Computed values

[ωB97M-V//ωB97X-D3(BJ)] gaseous V(SiH3)3⁺, rearranged, cation of: tris(silyl)vanadium: 2S+1 (ground state) = 4
[transition-state theory with Eckart tunneling on CCSD(T)//ωB97X-D3(BJ)] SiCl4 + BH3 → SiHCl3 + BH2Cl (gas-phase ligand exchange) (remark: not checked against measurements): common logarithm of the high-pressure limiting rate coefficient in cm³ molecule⁻¹ s⁻¹ at 100 °C = -23.0, common logarithm of the high-pressure limiting rate coefficient in cm³ molecule⁻¹ s⁻¹ at 200 °C = -20.9, common logarithm of the high-pressure limiting rate coefficient in cm³ molecule⁻¹ s⁻¹ at 300 °C = -19.4, common logarithm of the high-pressure limiting rate coefficient in cm³ molecule⁻¹ s⁻¹ at 400 °C = -18.4
[rev-vdW-DF2//r²SCAN+rVV10] Hf(OEt)4 adsorbed on Si(100)-(2×1), with one Cl on each dimer atom, molecular adsorption, coverage 0.42 nm⁻² (remark: not checked against measurements; counts from the monomer, though the vapour can be largely dimers; at best metastable, as a reacted form is lower in r2SCAN+rVV10): adsorption energy, negative when adsorption is favourable = -0.57 eV
[PBEsol (partly with r²SCAN force constants) + T-matrix and Boltzmann transport] zinc-blende GeSi [F-43m], Pb on Si's site, ordered model, neutral, 1e20 defects/cm³ (remark: the same calculation in r2SCAN missed its lab check; the real, disordered material conducts heat much less well): mean defect-induced phonon scattering rate at 0.5 THz = 0.094 ns⁻¹, mean defect-induced phonon scattering rate at 1 THz = 3.8 ns⁻¹, mean defect-induced phonon scattering rate at 1.5 THz = 400 ns⁻¹, mean defect-induced phonon scattering rate at 2 THz = 34 ns⁻¹, mean defect-induced phonon scattering rate at 3 THz = 47 ns⁻¹, mean defect-induced phonon scattering rate at 4 THz = 52 ns⁻¹
[LAK on r²SCAN geometries] In-Ga-Zn oxide (amorphous, 3:2:1 metal atomic ratio), O atom (bonded to 3 Ga; 1.75 Å from the defect) at interstitial H (charge +1; as a hydroxyl; nearest metals In at 2.4 Å, In at 2.6 Å, Ga at 2.6 Å, Ga at 2.6 Å and Zn at 2.7 Å) (remark: such values missed their lab check; a learned potential made the glass): oxygen-17 quadrupolar coupling C_Q = 4.53 MHz
[HSE06] AlN, native Al interstitial, ground-state structure at each charge state q (remark: not checked against measurements): ΔEf (q = +1, EF = E_VBM) at a hydrostatic volume change ΔV/V0 = -1.5% = 351 meV, ΔEf (q = +1, EF = E_VBM) at a hydrostatic volume change ΔV/V0 = +1.5% = -343 meV, strain-induced shift in formation energy under -2% in-plane biaxial strain on (001), q = +1, EF = E_VBM = -28 meV, strain-induced shift in formation energy under +2% in-plane biaxial strain on (001), q = +1, EF = E_VBM = -56 meV, ΔE_form (-1% strain, uniaxial stress ∥ [100], q = +1, EF at VBM, most stable orientation) = -32 meV, ΔE_form (+1% strain, uniaxial stress ∥ [100], q = +1, EF at VBM, most stable orientation) = -58 meV
[harmonic transition-state theory on optB88-vdW//rev-vdW-DF2] dissociation of adsorbed Al(CH3CH(CH2)CH3)2Cl into adsorbed Al(CH3CH(CH2)CH3)Cl and CH3CH(CH2)CH3 on Al/Sc-terminated Al3Sc(111) (remark: the same calculation in rev-vdW-DF2 missed its lab check on barriers): decadic logarithm of the forward rate coefficient in s⁻¹ at 200 °C = 6.0, decadic logarithm of the forward rate coefficient in s⁻¹ at 300 °C = 7.2, decadic logarithm of the forward rate coefficient in s⁻¹ at 400 °C = 8.0, log₁₀(k_−1/s⁻¹), reverse step, per site with θ = 1 for each reacting adsorbate, T = 300 °C = 7.3, log10 of the fraction of gas-phase collisions with the surface that lead to reaction at 300 °C = 0.0
[r2SCAN] underdense amorphous InGaZnO4 of density 5.53 g/cm³, Ga atom (bonded to 4 O at 1.78 to 1.90 Å), melt-quench model no. 5, without defects (remark: such values missed their lab check; a learned potential made the glass): ⁷¹Ga C_Q = 18.0 MHz, quadrupole asymmetry parameter η = 0.50
[r2SCAN] In-Ga-Zn oxide (amorphous, 1:3:2 metal atomic ratio), In atom (bonded to 5 O; 3.63 Å from the defect) at interstitial H (charge -1; as H on metal; nearest metals Zn at 1.6 Å, Ga at 1.8 Å, Zn at 2.8 Å, Zn at 2.9 Å and Ga at 2.9 Å) (remark: not checked against measurements; a learned potential made the glass; usually not the lowest form at this charge; without the cell's charged background, about 0.2 eV higher per unit of positive charge; with the core hole its sign may differ): initial-state In 1s binding energy relative to the average for indium in the defect-free film = -0.24 eV, initial-state ΔBE(In 1s) vs. the same atom without the defect = -0.36 eV
[PBE0-D3(BJ)//ωB97X-D3(BJ)] gas-phase DEA reaction CH3I + e⁻ → CH3 + I⁻ (remark: not checked against measurements): 0 K thermochemical threshold energy = -0.60 eV
[r2SCAN] alpha-quartz O2Si [P3221, #154], Si-site C complexed with Si-site Zr, charge 0, C1 symmetry, local vibrational mode: the highest of 5, in a phonon gap (remark: the structure may be metastable in r2SCAN): proportion of the vibrational mode's kinetic energy localised on the carbon of the defect = 0.38, squared amplitude of the normalized mass-weighted eigenvector on a nearby O atom (larger value of 2 such atoms) = 0.11, squared amplitude of the normalised mass-weighted eigenvector on one O atom at a distance of 1.39 Å from the defect C = 0.09, mode kinetic energy fraction on the smaller contributor of 2 nearby O atoms = 0.04, squared amplitude of the normalised mass-weighted eigenvector on one O atom at a distance of 1.36 Å from the defect C = 0.02, polar angle θ of the displacement relative to c (defect C) = 13 °
[HSE06 on r²SCAN geometries] In-Ga-Zn oxide (amorphous, 2:1:2 metal atomic ratio), O atom (bonded to 3 In; 2.96 Å from the defect) at an O vacancy holding two H (charge 0; as two H on metals; the missing O was bonded to 3 In and 1 Ga; nearest metals Ga at 1.9 Å, In at 2.3 Å, In at 2.6 Å, In at 2.6 Å and Ga at 3.3 Å) (remark: such values missed their lab check; a learned potential made the glass): oxygen-17 quadrupolar coupling C_Q = 5.49 MHz
[PBE0-D3(BJ)] gaseous Ge(OtBu)2: total dipole moment = 1.60 D, HOMO eigenvalue = -7.03 eV, calculated energy difference between the LUMO and the HOMO = 5.63 eV, ZPVE = 659.8 kJ mol⁻¹, absolute entropy at 298 K (standard state) = 502 J/(mol K), harmonic frequency of the strongest IR band = 979 cm^-1
[RPBE] clean Ti-terminated TiN(111) surface with an adsorbed Pd_4 cluster, lowest-energy structure found, unreacted with the surface (remark: the same calculation in r2SCAN+rVV10 missed its lab check; a larger cell may hold a lower, longer shape; the program warned about an electronic state; the slab's magnetism may be an artefact): binding energy per atom relative to isolated adatoms (positive = bound) = 0.10 eV, adatom detachment energy (one atom, final state an isolated adatom) = 0.18 eV
[HSE06] orthorhombic GePtSc [Pnma, #62], r²SCAN meta-GGA geometry, axes labelled c, a, b from longest to shortest: specific Sharvin conductance, (001) plane = 0.281 ×10¹⁵ S/m², specific Sharvin conductance, (100) plane = 0.370 ×10¹⁵ S/m², specific Sharvin conductance, (010) plane = 0.560 ×10¹⁵ S/m², specific Sharvin conductance, (110) plane = 0.502 ×10¹⁵ S/m², specific Sharvin conductance, (101) plane = 0.343 ×10¹⁵ S/m², specific Sharvin conductance, (011) plane = 0.514 ×10¹⁵ S/m²
[r²SCAN+rVV10] bare β-Si3N4(0001), Si atom (in C3H8Si; bonded to 3 C, and to N of the surface) of reacted SiMe3Cl (split into C3H8Si (on N and Si), H (on N) and Cl (on Si)), coverage 0.67 per nm² (remark: the surface is metastable, as it has a lower form; other products may be lower): length of the shortest silicon–carbon bond = 1.86 Å, Si-C bond length (max) = 1.88 Å, adsorbate–substrate bond distance d(Si–N) = 1.80 Å, z − z(top heavy atom of the adsorbate-free surface) = 1.4 Å
[ωB97M-V//ωB97X-D3(BJ)] gas-phase dissociation RuI2(CO)3⁺ (rearranged) → RuI2(CO)2 + CO⁺ (remark: not checked against measurements): dissociation energy at 0 K = 7.21 eV
[r2SCAN] In-Ga-Zn oxide (amorphous, 3:1:2 metal atomic ratio), O atom (bonded to 1 In, 1 Ga and 2 Zn; 3.38 Å from the defect) at interstitial H (charge -1; as a hydroxyl; nearest metals In at 2.4 Å, In at 2.5 Å, Ga at 2.6 Å, Zn at 2.7 Å and Zn at 2.8 Å) (remark: such values missed their lab check; a learned potential made the glass; metals trap two of the electrons, and in HSE06 such forms are almost never as stable as charge +1): oxygen-17 quadrupolar coupling C_Q = 2.96 MHz, quadrupole asymmetry parameter η = 0.35
[HSE06+rVV10 on r²SCAN+rVV10 geometries] single Sr atom on unsupported monolayer hexagonal BN with a one-ring, six-atom pore (remark: the same calculation in r2SCAN+rVV10 missed its lab check): depth of the deepest binding site below the free-atom energy (positive if bound) = 6.09 eV, most favourable site energy, adatom on the perfect sheet taken as zero = -5.85 eV
[r²SCAN + transition-state theory with r²SCAN vibrations] orthorhombic AlCu3 [Pmmn, #59], 0.2 at.% Cu excess, a < b (remark: this method missed its lab check on diffusion in compounds; leaves out a mechanism that could be faster; a lower path may exist): activation energy for net-transport (not tracer) diffusion of Cu along the a axis at 300 °C = 2.01 eV, base-10 logarithm of the net-transport diffusion coefficient of copper along [100], as distinct from its tracer value, in cm²/s at 100 °C = -28.1, base-10 logarithm of the net-transport diffusion coefficient of copper along [100], as distinct from its tracer value, in cm²/s at 300 °C = -18.6, base-10 logarithm of the net-transport diffusion coefficient of copper along [100], as distinct from its tracer value, in cm²/s at 400 °C = -16.0, Arrhenius prefactor of the a-axis net-transport (non-tracer) diffusivity of Cu = 0.1 cm²/s, activation volume of the non-tracer, net-transport diffusivity of Cu in the [100] direction = 0.86 atomic volumes
[HSE06 on r²SCAN geometries] In-Ga-Zn oxide (amorphous, 5:1:6 metal atomic ratio), Zn atom (bonded to 5 O; 3.77 Å from the defect) at an O vacancy (charge +2; the missing O was bonded to 1 In and 3 Zn; nearest metals Zn at 1.8 Å, Zn at 2.4 Å, Zn at 2.5 Å, Zn at 2.9 Å and In at 3.2 Å) (remark: such values missed their lab check; a learned potential made the glass; the sign means little, as η is near 1): zinc-67 quadrupolar coupling C_Q = 8.6 MHz
[r²SCAN on HSE06 geometries] HfZrO4 [Pc], Al on Hf's site next to a vacancy of O, polar orthorhombic phase, Hf and Zr in alternate (001) planes, charge +2, spin 1/2, on the O site with 2 Hf and 2 Zr at a mean 2.19 Å, about C1 symmetry, nucleus: O with 1 Al at 1.96 Å, 1 Hf at 2.05 Å and 1 Zr at 2.19 Å, 2.39 Å from the atom with the most spin: e²qQ/h for ¹⁷O = -2.45 MHz, net spin within the atom's Voronoi cell = 0.205 electrons
[r²SCAN+rVV10//rev-vdW-DF2] CH3CC adsorbate on IrSi(011) with Si termination, indexed with axes b < a < c (remark: the same calculation in rev-vdW-DF2 missed its lab check): formation energy referenced to gas-phase CH4 and H2 = 3.67 eV
[transition-state theory on r²SCAN+rVV10] amorphous phase of HfO2, reaction Hf-O + CH3OH → Hf-OCH3 + H-O of one molecule with one Hf-O bond, one typical bond, r = 2.2 Å, θ(Hf–O–Hf) = 103°/144° to it, nearest neighbors of attacked Hf: 8 O, of leaving O: 3 Hf (remark: not checked against measurements; a learned potential made the glass; other bonds change too; may be several orders of magnitude too high; the search is unsure in glasses with a metal; the attacked bond doesn't fully break; no tunnelling or back reaction): reaction rate per bond at 25 °C in equilibrium with a gas reservoir at 1 bar (log10 of the value in s⁻¹) = -70.6